## Y2Sc3N5 in C2/m, no. 12, biaxially strained by -0.75% in the (001) plane
PBEsol results
lattice constant a: 10.25 Å
lattice constant b: 4.620 Å
lattice constant c: 7.304 Å
density: 5.151 g/cm³
mean distance to the nearest neighbour: 2.250 Å
shortest distance from Y to its first shell of neighbours: 2.311 Å

## MnNiF4 in Cmmm, no. 65, biaxially strained by +2% in the (001) plane
PBEsol results
net magnetic moment: 0.5 μB per atom